Computed values

Task: estimate the HSE06 result for the barium titanium oxide BaTiO3 in C222_1.
Answer: formation energy -3.24 eV per atom
Experimentally, BaTiO3 (P4mm) has a formation enthalpy of -1659.8 kJ/mol (298 K).

Task: estimate the PET-MAD-S 1.6 (machine-learned potential) result for Sc3Pd2In3 in P-62m.
Answer: formation energy -0.79 eV per atom

Task: estimate the r2SCAN+D3(BJ)-ATM result for La5Lu3Si8O28 in P1 (remark: doubtful: it includes the strain energy of another functional's geometry).
Answer: formation energy -3.46 eV per atom

Q: What does r²SCAN give for Ga3Al2N2Sb3 in Cm?
A: The formation energy is -0.18 eV per atom.

Q: What does GGA-PBEsol give for the potassium rubidium lithium telluride KRb3Li4Te4 in I4mm?
A: The formation energy is -1.07 eV per atom.

Q: What does SCAN+rVV10 give for Ag6SiSO8 in I41/amd (remark: doubtful: it includes the strain energy of another functional's geometry)?
A: The formation energy is -1.14 eV per atom.

Task: estimate the GGA-PBEsol result for the palladium copper germanide Pd8CuGe2 in Immm.
Answer: formation energy -0.34 eV per atom

Task: estimate the TM result for intermetallic CePtIn in P-62m (remark: doubtful: it includes the strain energy of another functional's geometry).
Answer: formation energy -0.88 eV per atom

Q: What does PET-MAD-S 1.6 (machine-learned potential) give for Sr2SiF8 in C2/m?
A: The formation energy is -3.92 eV per atom.

Task: estimate the HSE06 result for Pb8S2TeSe5 in I4/mmm.
Answer: formation energy -0.55 eV per atom

Task: estimate the rVV10 result for intermetallic RuRh4 in I4/m (remark: doubtful: it includes the strain energy of another functional's geometry).
Answer: formation energy 0.04 eV per atom

Q: What does SevenNet-0 (machine-learned potential) give for intermetallic BaCa3Mg4Bi8 in I4mm?
A: The formation energy is -0.56 eV per atom.

Q: What does PET-OMAD-S+D3(BJ) (machine-learned potential) give for a sheet of hafnium tin platinum selenide HfSn2PtSe8 in Cm (1-layer-thick film)?
A: The formation energy is -0.42 eV per atom.

Task: estimate the WC result for In4Al4As5Sb3 in Cm (remark: doubtful: it includes the strain energy of another functional's geometry).
Answer: formation energy -0.21 eV per atom

Task: estimate the HSE06 result for CsAsH in C2/m.
Answer: formation energy -0.35 eV per atom

Task: estimate the SevenNet-l3i5 (machine-learned potential) result for BaSrMg4Ti4O14 in Cm.
Answer: formation energy -2.88 eV per atom